Formula, Symmetry, Method, E_form [eV atom⁻¹]
YScN2, "P4/mmm, No. 123", PBE, -1.7
Mg2HgS3, "P3m1, No. 156", PBEsol, -1.0